| compound | space group | system | functional | result |
|---|---|---|---|---|
| Cs4TlF5 | I4 | - | PET-MAD-S 1.6 (machine-learned potential) | lowest optical phonon at the zone centre (negative if imaginary) 20.55 cm⁻¹ |
| Cr1 Mg1 Ti2 | P4/mmm | - | HSE06 hybrid DFT | lowest optical phonon at the zone centre (negative if imaginary) 114.4 cm⁻¹ |
| Pd3 Pt1 Sc2 | R-3m | - | HSE06 hybrid DFT | lowest optical phonon at the zone centre (negative if imaginary) -83.00 cm⁻¹ |
| 2H-BaNiO3 | P63/mmc | -2% uniaxial strain along [0001] | SevenNet-0 (machine-learned potential) | lowest optical phonon at the zone centre (negative if imaginary) 46.63 cm⁻¹ |
| ordered ReS0.5Se1.5 | P-3m1 | - | r2SCAN+rVV10 | lowest optical phonon at the zone centre (negative if imaginary) -246.1 cm⁻¹ |
| Hf1 O3 Sr1 | C2/m | - | GGA-PBEsol | lowest optical phonon at the zone centre (negative if imaginary) 91.65 cm⁻¹; mean electronic relative permittivity 3.956; long-wavelength refractive index (mean over directions) 1.989 |
| I6 Mg1 Pb2 | C2/m | - | PET-MAD-S 1.6+D3(BJ) (machine-learned potential) | lowest optical phonon at the zone centre (negative if imaginary) 17.96 cm⁻¹ |
| ordered Sn0.6Ge0.4 | Imm2 | at 2 GPa | r2SCAN meta-GGA | lowest optical phonon at the zone centre (negative if imaginary) 36.29 cm⁻¹ |
| ordered Cd0.25Hg0.25Zn0.5S | I-42m | - | GGA-PBEsol | lowest optical phonon at the zone centre (negative if imaginary) 50.30 cm⁻¹ |
| MgTiAuLi | F-43m | - | rVV10 | lowest optical phonon at the zone centre (negative if imaginary) 154.0 cm⁻¹ |
| ordered Cd0.6Hg0.4S0.8Te0.2 | Imm2 | -1.5% isotropic strain within the (100) plane | GGA-PBEsol | lowest optical phonon at the zone centre (negative if imaginary) 16.53 cm⁻¹ |
| Ca1 Cu1 Sn1 | P4/nmm | - | HSE06 hybrid DFT | lowest optical phonon at the zone centre (negative if imaginary) 53.74 cm⁻¹ |